Computed values

α-cristobalite SiO2(101) slab bearing 4.9 single silanols (≡Si-OH) per square nanometer of surface, band of the bend of OH bonded to Si (mixed with the rock of CH3 bonded to Si; Si-O stretch of OH bonded to Si; 2 modes per cell) at the reacting site after the step O-H* + SiMe3(NMe2) → O-SiMe3* + HNMe2, 1.6 nm² per periodic cell | r2SCAN+rVV10 (remark: the product may have lower forms) | share of the named motion in the band 43 %